{"compound": "orthorhombic HfZr2N", "space_group": "Cmmm", "method": "DFT (LDA)", "N(E) within ~0.2 eV of E_F [states/eV per atom]": 0.518, "⟨v_F⟩ [10⁵ m/s]": 3.889}
{"compound": "monoclinic Ba4Sn2Bi5", "space_group": "P2/m", "method": "PET-OMat-S (machine-learned potential)", "lowest zone-centre optic mode frequency (negative when imaginary) [cm^-1]": 18.96}
{"compound": "hexagonal Fr2ZnCdAs2", "space_group": "P-6m2", "system": "(0001)-plane biaxial strain: +1%", "method": "DFT (r2SCAN)", "length of lattice vector a [angstrom]": 4.486, "unit-cell parameter c [angstrom]": 12.01, "theoretical density [g/cm³]": 6.141, "mean nearest-neighbour distance [angstrom]": 3.039, "shortest Fr–neighbor distance in the first coordination shell [angstrom]": 3.936, "d_max from Fr to its first coordination shell [angstrom]": 4.486}
{"compound": "TcOF4", "space_group": "C2/c", "method": "r²SCAN+rVV10", "isotropic shear modulus μ (Hill approximation) [GPa]": 11.35, "Hill Young's modulus E_H [GPa]": 28.74, "ν_VRH": 0.267}
{"compound": "tetragonal Fe2Ni9Ge", "space_group": "P4/mmm", "method": "DFT-PBEsol", "remark": "without LO-TO splitting", "highest phonon wavenumber at q = 0 (without LO–TO splitting) [cm^-1]": 292}
{"compound": "orthorhombic VAu2", "space_group": "Immm", "method": "PET-OMat-S (machine-learned potential)", "remark": "not the ground state; doubtful: it relaxed to a cell whose proportions differ from the given one's by over 8%", "bulk modulus [GPa]": 127}
{"compound": "tetragonal PuOs2Ge2", "space_group": "I4/mmm", "method": "DFT (r2SCAN)", "N(E) within ~0.2 eV of E_F [states/eV per atom]": 0.747, "spin polarization near the Fermi level [%]": 21.03, "largest on-site spin moment [Bohr magnetons]": 5.048}
{"compound": "LiZnCdGaSe4", "space_group": "I-4", "system": "+2.25% biaxial strain in the (110) plane, other dimensions held", "method": "DFT-PBEsol", "calculated energy band gap [eV]": 1.31}